Computed values

When an isolated pair of neutral Ca and Pt atoms (lowest electronic state found, classical scattering by the repulsive part of the potential, by centre-of-mass energy) is calculated with scalar-relativistic CCSD(T) (remark: not checked against measurements), the momentum transfer cross-section σ_mt at a collision energy of 100 eV is 4.22 Å². We ran ωB97X-D3(BJ) on gaseous SnMe3F (name: fluorotrimethyltin) and found that its tin–carbon distance (centre to ligand) is 2.120 Å, its interatomic distance d(Sn-F) is 1.945 Å, its smallest C–Sn–C bond angle is 114 degrees, its largest C–Sn–C bond angle is 115 degrees and its θ(C–Sn–F) is 104 degrees. When the gas-phase reaction e + ZnFBr → ZnF + Br⁺ + 2e is calculated with CCSD(T)//ωB97X-D3(BJ) (remark: not checked against measurements), the 0 K thermochemical limit for the reaction is 15.59 eV. When the reaction O-H* + Hf(NO3)4 → O-Hf(NO3)3* + HNO3 at a full inhibitor layer of bis(dimethylamino)dimethylsilane (bound by SiMe2(NMe2)2 + H* → SiC4H12N* + C2H7N; 2.1 per nm²), less one molecule per cell, on OH-terminated amorphous SiO2 (4.1 OH nm⁻²) (slab cell with a surface area of 1.45 nm²) is calculated with rev-vdW-DF2//r2SCAN+rVV10 (remark: not checked against measurements; one patch of a glass that a learned potential made; the reference layer relaxed to a lower form; the slab has a lower form), the apparent activation energy relative to the separated reactants is -0.33 eV, the barrier height measured from the adsorbed state is 0.32 eV, the ΔE_TS, inhibited minus uninhibited surface, each at its best site is -0.08 eV, the ΔE, separated reactants → adsorbed products is -0.33 eV and the ΔE_r for non-interacting reactants going to non-interacting products is 0.11 eV. We ran LDA on tetragonal (P42/nmc) Hf0.5Zr0.5O2 co-doped with La on 6.25% and Si on 3.12% of the cation sites, with compensating vacancies on 1.56% of the O sites (fully relaxed Zr15Hf14La2SiO63 supercell, one special quasi-random structure) (remark: not checked against measurements) and found that its smallest pseudocubic lattice constant is 5.056 Å, its intermediate axis length of the pseudocubic unit cell is 5.061 Å and its longest pseudocubic lattice parameter is 5.113 Å. When a stack of HfO2/nitrided SiO2 on Si(001) (interface 1, the upper (001) face of Si against SiO2) is calculated with r2SCAN (remark: one small model of the interface; the same calculation in HSE06 missed its lab check), the ΔE_V = E_V(Si) − E_V(a-SiO2) is 3.19 eV and the conduction band offset, E_C(a-SiO2) − E_C(Si) is 2.42 eV. When rutile-phase TiO2 in which, per 16 formula units, N occupies 2 of the O sites and 1 O site is left empty (lowest-energy configuration found, relaxed to zero stress, space group Cm) is calculated with r2SCAN+rVV10 (remark: not checked against measurements), the theoretical band gap is 2.14 eV. We ran HSE06 on r2SCAN geometries on a Ga atom (bonded to 5 O at 1.82 to 2.19 Å) in amorphous InGaO_x (In/Ga = 2/1) (quenched, defect-free, sample ID 1) (remark: such values missed their lab check; a learned potential made the glass) and found that its nuclear quadrupole coupling constant C_Q of ⁷¹Ga is 25.2 MHz. We ran ωB97X-D3(BJ) on gaseous AlHPh⁻ (singlet, anion of: hydrido(phenyl)aluminium) and found that its aluminum–hydrogen distance (centre to ligand) is 1.696 Å, its aluminum–carbon distance (centre to ligand) is 2.064 Å and its θ(C–Al–H) is 94 degrees. We ran LC-ωPBE-D3(BJ)/SMD//B3LYP-D4 on the aqueous cleavage of the Si-N bond of Si(OH)2-NH in the ring Si(OH)2NH(SiH2NH)2 (a cluster model of silicon nitride) by HF with H3O⁺ (3 further explicit waters, etchant at 1 mol/L, its parts already together, associative path) (remark: this method missed its lab check) and found that its Gibbs energy change ΔG for forming the prereaction complex from the separated reactants at 25 °C is 6.1 kJ/mol, its Gibbs energy of activation Δ‡G for TS1 measured from the isolated reactants (formation of the Si-F bond, 25 °C) is 23.3 kJ/mol, its ΔG(INT1, adduct) at 25 °C relative to separated reactants is -19.0 kJ/mol, its G_rel of the 2nd TS (H transfer, 25 °C, reference: reactants at infinite separation) is -16.1 kJ/mol, its ΔG(separated reactants → adduct Int2) at 25 °C is -29.8 kJ/mol and its Gibbs energy ΔG of the post-reactive complex relative to the reactants at infinite separation (25 °C) is -78.8 kJ/mol. We ran r2SCAN+rVV10//rev-vdW-DF2 on solid Al2(C6H12NO)2(Me)4 (C6H12NO has SMILES CC([O-])=NC(C)(C)C) (molecular crystal, space group C2) (remark: the same calculation in rev-vdW-DF2 missed its lab check on differences between like compounds; melting and decomposition are ignored) and found that its log10 of the 25 °C saturation vapor pressure in Pa is -1.3, its log10 of the 75 °C saturation vapor pressure in Pa is 1.2, its log10 of the 125 °C saturation vapor pressure in Pa is 3.1 and its sublimation point at 1 Torr is 370 K. We ran RPBE ΔSCF on r2SCAN+rVV10 geometries on an O atom (bonded to C; one of 6 alike) of intact adsorbed dicobalt hexacarbonyl tert-butylacetylene on Ir(111), with a quarter layer of O in fcc hollows (2×2) (coverage 0.98 per nm²) (remark: not checked against measurements; at best metastable, as a reacted form is lower; a charge-transfer final state, so the main line may lie higher) and found that its core-level O 1s binding-energy shift (relative to O bonded to C in gaseous CCTBA, after adding the adsorbate-free surface's work function) is -0.66 eV. We ran PW6B95-D3(BJ)//ωB97X-D3(BJ) on the gas-phase oxidative addition Co(CH2CHCH2)(CO)2 + HCl → CoH(CH2CHCH2)Cl(CO)2 (remark: the same calculation in ωB97M-V missed its lab check on activation energies) and found that its enthalpy of the singlet transition state relative to the separated reactants at 298 K is 41.2 kJ/mol. We ran ωB97X-D3(BJ) on gaseous GeH3(SMe)⁺ (doublet, cation of: (methanethiolato)germane) and found that its net atomic charge of germanium in the Hirshfeld scheme is 0.43 e, its Hirshfeld charge q per single-atom H ligand on the central Ge is 0.01 e, its Hirshfeld charge on the methanethiolato ligand is 0.57 e, its spin population (Hirshfeld) of the germanium atom is 0.03, its Hirshfeld spin population per terminal H on the central Ge is 0 and its Hirshfeld spin population on the methanethiolato ligand is 0.94. We ran RPBE ΔSCF on r2SCAN+rVV10 geometries on a C atom (in C2H5O; bonded to 2 H, O and C) of reacted Si(OEt)4 (split into C6H15O3Si (on Mo and O) and C2H5O (on Mo)) on Mo(110), with half a layer of O in threefold hollows (2×1) (coverage 0.89 per nm²) (remark: not checked against measurements; other products may be lower) and found that its core-level C 1s binding-energy shift (relative to C bonded to 2 H, O and C in gaseous Si(OEt)4, after adding the adsorbate-free surface's work function) is -0.87 eV. We ran r2SCAN+rVV10 on Y-substituted m-phase Hf0.5Zr0.5O2 (P21/c) with an Y cation fraction of 6.25% and a compensating O-vacancy fraction of 1.56% (in-plane lattice fixed to the polar phase's (111) plane at +1% biaxial strain, most stable orientation of this phase, one Hf15Zr15Y2O63 special quasirandom structure) (remark: not checked against measurements; the monoclinic phase is strongly distorted) and found that its smallest pseudocubic lattice constant is 5.109 Å, its intermediate axis length of the pseudocubic unit cell is 5.198 Å and its longest pseudocubic lattice parameter is 5.401 Å. We ran r2SCAN on In-doped 4H-SiC (P6₃mc, 1.3×10²¹ cm⁻³, 2.78% of Si sites substituted) (periodic array of neutral dopants, site beside 4 C (hexagonal), at the undoped r2SCAN lattice, site symmetry 3m) (remark: not checked against measurements; another form is close in energy, and other methods may prefer it) and found that its mean Δa/a_0 (free cell) is 0.469 %, its (c − c₀)/c₀ expected on cell optimisation is 0.596 %, its relative linear expansion perpendicular to c expected on cell optimization is 0.405 %, its Δa/a per unit doping concentration is 3.49 Å3 and its theoretical bandgap variation arising from impurity-induced lattice strain alone is -0.009 eV. We ran r2SCAN+rVV10 on t-ZrO2:Ce (P42/nmc, Ce/total cations = 12.5%, dopants grouped on neighboring cation sites) (σ = 0, Zr28Ce4O64 supercell) and found that its crystal density is 6.244 g cm⁻³ and its effective polar phonon frequency ω_eff is 207 cm^-1. When bond scission in MoO2Br2* yielding MoO2Br* + Br* on hexagonal MoSi2(10-11) terminated by Si atoms is calculated with harmonic transition-state theory on r2SCAN+rVV10//rev-vdW-DF2 (remark: the same calculation in rev-vdW-DF2 missed its lab check on barriers; the surface itself rearranges), the common logarithm of the rate constant of the back reaction in s⁻¹ per site, at 300 °C and unit coverages is 7.3. When aluminum-site tungsten in ordered Ga0.125Al0.875N [Cm] (ordered alloy, 4b site with 4 N nearest neighbors at an average distance of 1.89 Å, under the growth conditions most favorable for the defect, Δμ_W = 0 eV and Δμ_Al = -2.23 eV relative to the elemental phases) is calculated with r2SCAN with HSE06 band edges (remark: an unsure finite-size correction; not checked against measurements), the charge-state +3 formation energy (E_F at the VB maximum) is -3.65 eV and the charge-state -3 formation energy (E_F at the VB maximum) is 20.05 eV. When the Si–N bond-breaking reaction between H2PO4⁻ and a cluster mimicking silicon nitride (Si(NH2)3-NH2) under aqueous conditions (associative attack at 1 molar etchant, with 3 more water molecules included explicitly) is calculated with PBE0-D3(BJ)/SMD//B3LYP-D4 (remark: this method missed its lab check), the Gibbs energy change ΔG for forming the prereaction complex from the separated reactants at 25 °C is -1.9 kJ/mol, the Gibbs energy of activation Δ‡G for TS1 measured from the isolated reactants (formation of the Si-O bond, 25 °C) is 28.1 kJ/mol, the ΔG(INT1, adduct) at 25 °C relative to separated reactants is -22.4 kJ/mol, the ΔG(separated reactants → adduct Int2) at 25 °C is -22.9 kJ/mol, the ΔG(isolated reactants → transition state 2) for cleavage of the Si–N bond at 25 °C is -13.3 kJ/mol and the Gibbs energy ΔG of the post-reactive complex relative to the reactants at infinite separation (25 °C) is -90.1 kJ/mol. We ran r2SCAN on r2SCAN+rVV10 geometries on a surface Si atom (bonded to H, 3 Co and 3 Si; level with the adsorbate-free surface's top heavy atom) beside reacted SiH3(NMe2) (split into C2H8NSi (on Co and Si) and H (on Co and Si)) on CoSi2(111) (bare, Si-Co-Si termination) (adsorbed at an areal density of 0.91/nm²) (remark: other products may be lower) and found that its Si Bader charge (ground state) is 0.87 e and its Q_Bader of Si (final state, incl. core-hole charge) is -0.20 e. When the aqueous cleavage of the Si-O bond of Si(CH3)3-OSi(OH)3 (a cluster model of a silylated oxide or low-k film) by two HF (1 M pre-complexed etchant, +3 explicit H2O, direct reaction, no adduct formed) is calculated with ωB97M-V/SMD//B3LYP-D4 (remark: this method missed its lab check), the electronic energy change on forming the reactant complex from the isolated reactants is -40.6 kJ/mol, the electronic energy of the transition state relative to the separated reactants (Si-F forms, Si-O breaks and 5 H transfers) is 29.3 kJ/mol and the E_elec(PC) rel. to isolated reactants is -47.0 kJ/mol. When the reactant complex of the gas-phase insertion MoH2Cp2 + SiF2 → MoH(SiHF2)Cp2 (2S+1 = 1) is calculated with PBE0-D3(BJ)//ωB97X-D3(BJ) (remark: not checked against measurements), the relative enthalpy ΔH at 298 K (isolated reactants taken as zero) is -61.5 kJ/mol.